Simulation summary

Within DFT (r2SCAN), BeZnTeS [Cm] (remark: doubtful: it includes the strain energy of another functional's geometry) is found to have a BeZnTe2–BeZnS2 mixing energy (R3m endmembers as reference) of 67.48 meV/atom.